Calculated properties

Task: estimate the MACE-MPA-0 (machine-learned potential) result for stranskiite (CuZn₂As₂O₈) (+1.5% biaxial strain in the (010) plane).
Answer: energy difference ΔE with respect to the unstrained lattice 1.854 meV atom⁻¹ and mean in-plane stress (negative in compression) 1.522 GPa

Q: What does PET-OMat-S+D3(BJ) (machine-learned potential) give for BaCaTi₂O₆ in No. 225 (+2.4% biaxial strain in the (001) plane, other dimensions held)?
A: The energy difference ΔE with respect to the unstrained lattice is 17.03 meV atom⁻¹ and the mean in-plane stress (negative in compression) is 8.734 GPa.

Task: estimate the DFT-r2SCAN result for In₂GaAlN₄ in No. 4 (+4.5% shear strain between [100] and [010]).
Answer: energy difference ΔE with respect to the unstrained lattice 5.999 meV atom⁻¹ and τ 3.273 GPa

Q: What does vdW-DF-cx give for CaC2-type BaO₂ (+1% biaxial strain in the (110) plane)?
A: The energy difference ΔE with respect to the unstrained lattice is 1.653 meV atom⁻¹ and the mean in-plane stress (negative in compression) is 1.517 GPa.

Q: What does DFT-PBEsol give for ReMoO₆ in No. 99 (+3% uniaxial strain along [100]) (remark: doubtful)?
A: The energy difference ΔE with respect to the unstrained lattice is 8.022 meV atom⁻¹.

Task: estimate the DFT-PBE result for CuAu-ordered Ga2SbAs in P-4m2 (+1.5% biaxial strain in the (100) plane) (remark: doubtful: it includes the strain energy of another functional's geometry).
Answer: energy difference ΔE with respect to the unstrained lattice -4.211 meV atom⁻¹

Q: What does PET-MAD-S 1.6 (machine-learned potential) give for HfW₂MoN₄ in No. 156 (+4.5% shear strain between [1-100] and [11-20])?
A: The energy difference ΔE with respect to the unstrained lattice is 9.183 meV atom⁻¹ and the τ is 6.461 GPa.

Task: estimate the DFT-PBE result for CuInGeS₄ in No. 82 (+2.4% biaxial strain in the (001) plane).
Answer: energy difference ΔE with respect to the unstrained lattice 2.838 meV atom⁻¹ and mean in-plane stress (negative in compression) 0.890 GPa

Q: What does rigid-ion Morse (force field) give for cubic perovskite BaZrO₃ (+4.5% biaxial strain in the (001) plane, other dimensions held)?
A: The energy difference ΔE with respect to the unstrained lattice is 71.15 meV atom⁻¹ and the mean in-plane stress (negative in compression) is 14.94 GPa.

Task: estimate the MACE-MPA-0 (machine-learned potential) result for FeAl in No. 221 (-1% biaxial strain in the (110) plane).
Answer: energy difference ΔE with respect to the unstrained lattice 2.569 meV atom⁻¹ and mean in-plane stress (negative in compression) -3.666 GPa

Task: estimate the DFT-PBE result for a sheet of GeSb2Te4 (+0.75% biaxial strain in its plane).
Answer: energy difference ΔE with respect to the unstrained lattice 0.646 meV atom⁻¹ and mean in-plane stress (σ_xx + σ_yy)/2 (negative in compression) 0.787 N/m

Task: estimate the DFT-PBEsol result for K₅AgSe₃ in No. 189 (+1.5% biaxial strain in the (0001) plane).
Answer: energy difference ΔE with respect to the unstrained lattice 2.353 meV atom⁻¹ and mean in-plane stress (negative in compression) 0.706 GPa

Task: estimate the MACE-MPA-0 (machine-learned potential) result for Cd2Zn2S3Se in P3m1 (+0.5% biaxial strain in the (0001) plane).
Answer: energy difference ΔE with respect to the unstrained lattice 0.359 meV atom⁻¹ and mean in-plane stress (negative in compression) 0.475 GPa

Task: estimate the DFT-PBEsol result for NiFe in C2/m (+1.5% biaxial strain in the (001) plane, other dimensions held) (remark: doubtful).
Answer: energy difference ΔE with respect to the unstrained lattice 6.746 meV atom⁻¹

Task: estimate the PET-MAD-S 1.6 (machine-learned potential) result for Hf₂Ni₂Al in No. 127 (-0.8% biaxial strain in the (001) plane).
Answer: energy difference ΔE with respect to the unstrained lattice 1.169 meV atom⁻¹ and mean in-plane stress (negative in compression) -1.494 GPa

Task: estimate the DFT-PBE result for GaAl2Sb2As in P3m1 (+2% biaxial strain in the (10-10) plane).
Answer: energy difference ΔE with respect to the unstrained lattice 6.496 meV atom⁻¹ and mean in-plane stress (negative in compression) 1.916 GPa